Calculated properties

compound  method  remark  Al-I bond length within the adsorbate [Å]
AlCl₂I on the Al/Sc-terminated (111) surface of Al₃Sc  rev-vdW-DF2  some starts fell apart, so it may be short-lived  2.79